formula; symmetry; case; functional; remark; result
α-Nb2C; Pnma; (011) surface; RPBE; -; DFT (RPBE) adsorption energy for H* -1.04 eV
RbGdPdO3; C2/m; -; DFT (r2SCAN); -; mean atomic volume 15.9 Å^3/atom
CaZn2P2; P-3m1; element: Zn; r2SCAN, initial state alone; -; "average Zn 2p3/2 binding energy in the initial-state approximation 1021.21 eV; site-to-site spread (max − min) of Zn 2p3/2 binding energies in the initial-state approximation 0.00 eV"
Ti3MnCo4; R-3m; (11-20) surface; DFT (r2SCAN); -; "*OH adsorption energy ΔE from r2SCAN -2.17 eV; E_ads(Cl) from r2SCAN -2.50 eV; ΔE(Cl*) − ΔE(OH*) computed with r2SCAN -0.33 eV"
Ba4Nb2O9; P63/m; -; hybrid DFT (HSE06); -; "electron Fermi-surface complexity factor calculated with the HSE06 hybrid functional 3.3; smallest principal electron effective mass (HSE06) 1.11 mₑ; largest principal electron effective mass (HSE06) 1.13 mₑ; smallest HSE06 direct gap between the first and second conduction bands near the band edge 0.01 eV; assured electron complexity factor (HSE06) 3.2; assured m*_DOS,e (HSE06) 2.45 mₑ"
Dy2Zr2N3; C2/m; -; DFT (r2SCAN); -; "density 8.45 g/cm3; decomposition energy ΔEd (compound minus competing phases) 40 meV per atom; DOS(EF) 0.33 per eV per atom"
Pd15OsSe32; P-1; -; DFT (r2SCAN); -; theoretical Eg 0.00 eV
Sc16Ge15NbO56; R-3m; -; DFT (r2SCAN); -; E_form -2.79 eV atom⁻¹
Na2CN2; C2/m; -; DFT (r2SCAN); -; mean atomic volume 12.8 Å^3/atom
Bi16Mg7InO48; Fmmm; (113) surface; DFT (r2SCAN); -; surface energy per unit area 1.38 J m⁻²
MgAl6O10; Cm; -; DFT (r2SCAN); -; E_form -3.25 eV atom⁻¹
Mg16NS15; Fmm2; -; r2SCANh; the magnetic order is undecided; "largest local moment 0.65 Bohr magnetons; spontaneous magnetization 0.00 T; energetic preference for ferromagnetism over the lowest-lying alternative ordering 0.0 meV per magnetic atom"
RbHf4S8; R-3m; neutral point defect v_S, under sulfur-rich conditions; r2SCAN+rVV10; -; ΔEf 4.45 eV
BiO2; C2/c; -; DFT (r2SCAN); -; "density 9.34 g/cm3; decomposition energy ΔEd (compound minus competing phases) -1 meV per atom; atomization energy per atom 3.75 eV atom⁻¹"
α-BeO; -; (10-10) surface; DFT (r2SCAN); -; surface energy per unit area 1.57 J m⁻²
V5GeSi2; I4/mcm; (111) surface; DFT (r2SCAN); -; E_vac − EF 4.20 eV